{"formula": "BiBaPO₆", "sg": "P312", "xc": "r2SCAN", "a [angstrom]": 5.150, "c lattice constant [angstrom]": 5.731, "ρ_calc [g/cm³]": 5.970, "mean nearest-neighbour distance [angstrom]": 1.881}
{"formula": "RhRuSrAs₂", "sg": "I-4m2", "xc": "PET-MAD-S 1.6 (machine-learned potential)", "formation enthalpy [eV atom⁻¹]": -0.9}
{"formula": "double perovskite YBa₂SbO₆", "sg": "Fm-3m", "xc": "HSE06", "mean atomic volume [Å^3/atom]": 15}
{"formula": "MoW₂Ta₂", "sg": "I4mm", "case": "+2% uniaxial deformation along [100]", "xc": "HSE06", "mean density of states in a window of roughly ±0.2 eV centred on EF [states/eV per atom]": 0.456, "energy relative to the unstrained structure [meV atom⁻¹]": 7.139, "uniaxial normal stress (compression negative) [GPa]": 6.312}